Calculated properties

| Formula | Symmetry | Functional | Result |
|---|---|---|---|
| CsO | Immm, orthorhombic | DFT-PBEsol | maximum first-shell Cs–neighbour separation r_max 3.083 Å |
| CdHgZn2Te4 | Cm | PET-OMat-S (machine-learned potential) | E_form -0.4 eV/atom |